Computed values

L12 Ni3Co (Pm-3m) / WC / total magnetic moment per atom: 0.91 μ_B/atom [experiment: Ni3Co (Fm-3m): saturation moment per atom = 0.9 μB (extrapolated to 0 K and infinite field, magnetic induction)]